Calculated properties

LDA run on Al2Cu [P-3m1], biaxially strained by +1.5% in the (11-20) plane finished: calculated energy band gap = 0.00 eV; vs experiment: unstrained Al2Cu (Al2Cu type, I4/mcm): band gap 0 eV (a metal, no gap)
r2SCAN run on La2O3 [P6/mmm], biaxially strained by +2% in the (0001) plane finished: energy relative to the unstrained structure = 9.071 meV per atom, average in-plane normal stress (+ tensile, − compressive) = 3.367 GPa
PBE run on MoTe4Br, ultrathin sheet, +2% in-plane uniaxial strain perpendicular to the shortest lattice vector, other dimensions fixed finished: CBM depth below vacuum = 3.94 eV
LDA run on ZrSnS2Se2 [Pm], biaxially strained by +2.4% in the (100) plane finished: mean atomic volume = 23.6 Å3/atom